First-principles data

[r²SCAN] Y3Pd4Zn4 (Immm): single-crystal elastic constant C44 = 19.2 GPa, single-crystal elastic constant C55 = 5.7 GPa, single-crystal elastic constant C66 = 53.4 GPa
[r²SCAN+rVV10] CrTaTe4 (C2/m): single-crystal elastic constant C46 = -11.7 GPa
[r²SCAN] ZrNi2Ge2 (I4/mmm): single-crystal elastic constant C11 = 228 GPa, single-crystal elastic constant C12 = 112 GPa, single-crystal elastic constant C13 = 136 GPa, single-crystal elastic constant C33 = 246 GPa, single-crystal elastic constant C44 = 71.2 GPa, single-crystal elastic constant C66 = 68.3 GPa
[r²SCAN] La3Rh2Cu2Ge2Si2 (Immm): single-crystal elastic constant C44 = 64.7 GPa, single-crystal elastic constant C55 = 63.4 GPa, single-crystal elastic constant C66 = 78.6 GPa
[r²SCAN] La3Ru2Ga4 (C2/m): single-crystal elastic constant C44 = 33.5 GPa, single-crystal elastic constant C55 = 24.9 GPa, single-crystal elastic constant C66 = 38.0 GPa, single-crystal elastic constant C15 = -1.7 GPa, single-crystal elastic constant C25 = -2.2 GPa, single-crystal elastic constant C35 = 6.9 GPa
[r²SCAN+U] Ag2MnF6 (P-3): single-crystal elastic constant C15 = 11.3 GPa
[r²SCAN] FeCuSb (P4/nmm): single-crystal elastic constant C11 = 152 GPa, single-crystal elastic constant C12 = 99.2 GPa, single-crystal elastic constant C13 = 66.5 GPa, single-crystal elastic constant C33 = 187 GPa, single-crystal elastic constant C44 = 47.4 GPa, single-crystal elastic constant C66 = 59.3 GPa
[r²SCAN] MnPd3Ga (C2/c): single-crystal elastic constant C46 = -18.0 GPa
[r²SCAN] Ba2Ni2Sb2N (C2/m): single-crystal elastic constant C11 = 61.7 GPa, single-crystal elastic constant C12 = 39.7 GPa, single-crystal elastic constant C13 = 30.5 GPa, single-crystal elastic constant C22 = 106 GPa, single-crystal elastic constant C23 = 39.5 GPa, single-crystal elastic constant C33 = 101 GPa
[r²SCAN] Ca3GeSi2O9 (P-1): single-crystal elastic constant C24 = 2.3 GPa, single-crystal elastic constant C25 = -0.7 GPa, single-crystal elastic constant C26 = 2.0 GPa, single-crystal elastic constant C34 = 3.8 GPa, single-crystal elastic constant C35 = 12.6 GPa, single-crystal elastic constant C36 = 2.2 GPa
[r²SCAN] Hf2Ni2Sn (P4_2/mnm): single-crystal elastic constant C11 = 247 GPa, single-crystal elastic constant C12 = 114 GPa, single-crystal elastic constant C13 = 107 GPa, single-crystal elastic constant C33 = 242 GPa, single-crystal elastic constant C44 = 89.5 GPa, single-crystal elastic constant C66 = 77.2 GPa
[r²SCAN+rVV10] C3H9ClN4O7 (P-1): single-crystal elastic constant C44 = 7.9 GPa, single-crystal elastic constant C55 = 6.7 GPa, single-crystal elastic constant C66 = 6.6 GPa, single-crystal elastic constant C14 = -1.6 GPa, single-crystal elastic constant C15 = -1.2 GPa, single-crystal elastic constant C16 = -2.7 GPa
[r²SCAN] BaMo2O4(PO4)2 (P2_1/c): single-crystal elastic constant C44 = 33.8 GPa, single-crystal elastic constant C55 = 45.8 GPa, single-crystal elastic constant C66 = 34.2 GPa, single-crystal elastic constant C15 = -10.2 GPa, single-crystal elastic constant C25 = 5.9 GPa, single-crystal elastic constant C35 = -22.1 GPa
[r²SCAN] SrGeTeO6 (P312): single-crystal elastic constant C11 = 260 GPa, single-crystal elastic constant C12 = 111 GPa, single-crystal elastic constant C13 = 55.7 GPa, single-crystal elastic constant C33 = 129 GPa, single-crystal elastic constant C44 = 45.2 GPa, single-crystal elastic constant C15 = -19.9 GPa
[r²SCAN] Pt4CuGa (C2/m): single-crystal elastic constant C44 = 46.7 GPa, single-crystal elastic constant C55 = 75.9 GPa, single-crystal elastic constant C66 = 75.8 GPa, single-crystal elastic constant C15 = -17.9 GPa, single-crystal elastic constant C25 = 15.3 GPa, single-crystal elastic constant C35 = -3.1 GPa
[r²SCAN+U] BaCr(PO4)2 (P-3): single-crystal elastic constant C11 = 129 GPa, single-crystal elastic constant C12 = 22.2 GPa, single-crystal elastic constant C13 = 38.9 GPa, single-crystal elastic constant C33 = 86.8 GPa, single-crystal elastic constant C44 = 26.5 GPa, single-crystal elastic constant C14 = -10.7 GPa
[r²SCAN] AgCuPtO4 (C2/m): single-crystal elastic constant C44 = 28.2 GPa, single-crystal elastic constant C55 = 31.5 GPa, single-crystal elastic constant C66 = 43.2 GPa, single-crystal elastic constant C15 = -13.3 GPa, single-crystal elastic constant C25 = 18.9 GPa, single-crystal elastic constant C35 = 10.7 GPa
[r²SCAN] LaAg2Sn (Fm-3m): single-crystal elastic constant C11 = 91.6 GPa, single-crystal elastic constant C12 = 64.1 GPa, single-crystal elastic constant C44 = 23.8 GPa
[r²SCAN+U] Ba2CrO4 (P2_1/c): single-crystal elastic constant C11 = 90.3 GPa, single-crystal elastic constant C12 = 44.2 GPa, single-crystal elastic constant C13 = 47.4 GPa, single-crystal elastic constant C22 = 157 GPa, single-crystal elastic constant C23 = 48.2 GPa, single-crystal elastic constant C33 = 104 GPa
[r²SCAN] BaSm2Sc2O7 (P4_2/mnm): single-crystal elastic constant C11 = 251 GPa, single-crystal elastic constant C12 = 88.8 GPa, single-crystal elastic constant C13 = 105 GPa, single-crystal elastic constant C33 = 240 GPa, single-crystal elastic constant C44 = 81.8 GPa, single-crystal elastic constant C66 = 82.5 GPa
[r²SCAN] BaMg3Al (P2_1/m): single-crystal elastic constant C46 = -2.0 GPa
[r²SCAN] Nb2MoO8 (P1): single-crystal elastic constant C24 = -2.6 GPa, single-crystal elastic constant C25 = 0.1 GPa, single-crystal elastic constant C26 = -0.4 GPa, single-crystal elastic constant C34 = 1.3 GPa, single-crystal elastic constant C35 = -0.1 GPa, single-crystal elastic constant C36 = -4.0 GPa
[r²SCAN] La3BC3 (Cmcm): single-crystal elastic constant C44 = 41.4 GPa, single-crystal elastic constant C55 = 24.4 GPa, single-crystal elastic constant C66 = 36.2 GPa
[r²SCAN+rVV10] C7H8O9PbS (P-1): single-crystal elastic constant C11 = 48.3 GPa, single-crystal elastic constant C12 = 30.1 GPa, single-crystal elastic constant C13 = 21.4 GPa, single-crystal elastic constant C22 = 73.3 GPa, single-crystal elastic constant C23 = 24.6 GPa, single-crystal elastic constant C33 = 56.1 GPa
[r²SCAN] Zr4CoCuP2 (Pm): single-crystal elastic constant C44 = 118 GPa, single-crystal elastic constant C55 = 86.8 GPa, single-crystal elastic constant C66 = 97.0 GPa, single-crystal elastic constant C15 = -7.0 GPa, single-crystal elastic constant C25 = 6.1 GPa, single-crystal elastic constant C35 = -10.3 GPa
[r²SCAN] SrPdCuZn2 (Imm2): single-crystal elastic constant C11 = 97.3 GPa, single-crystal elastic constant C12 = 40.0 GPa, single-crystal elastic constant C13 = 69.5 GPa, single-crystal elastic constant C22 = 97.0 GPa, single-crystal elastic constant C23 = 66.6 GPa, single-crystal elastic constant C33 = 94.7 GPa
[r²SCAN] HfAuGa (P-6m2): single-crystal elastic constant C11 = 258 GPa, single-crystal elastic constant C12 = 136 GPa, single-crystal elastic constant C13 = 87.8 GPa, single-crystal elastic constant C33 = 197 GPa, single-crystal elastic constant C44 = 81.4 GPa
[r²SCAN+rVV10] Sr(OH)Cl·4H2O (P-1): single-crystal elastic constant C11 = 69.5 GPa, single-crystal elastic constant C12 = 23.8 GPa, single-crystal elastic constant C13 = 30.6 GPa, single-crystal elastic constant C22 = 46.8 GPa, single-crystal elastic constant C23 = 20.0 GPa, single-crystal elastic constant C33 = 67.2 GPa
[r²SCAN] Au3Zn7 (C2/m): single-crystal elastic constant C11 = 166 GPa, single-crystal elastic constant C12 = 98.9 GPa, single-crystal elastic constant C13 = 90.8 GPa, single-crystal elastic constant C22 = 144 GPa, single-crystal elastic constant C23 = 105 GPa, single-crystal elastic constant C33 = 151 GPa
[r²SCAN+rVV10] C14H9ClN2O2 (P2_1): single-crystal elastic constant C44 = 15.1 GPa, single-crystal elastic constant C55 = 4.9 GPa, single-crystal elastic constant C66 = 4.9 GPa, single-crystal elastic constant C15 = 3.4 GPa, single-crystal elastic constant C25 = -3.0 GPa, single-crystal elastic constant C35 = -1.4 GPa
[r²SCAN+rVV10] CsRbTl2Br8 (I-4): single-crystal elastic constant C16 = 3.1 GPa
[r²SCAN] CoPtAl2 (Fm-3m): single-crystal elastic constant C11 = 260 GPa, single-crystal elastic constant C12 = 145 GPa, single-crystal elastic constant C44 = 122 GPa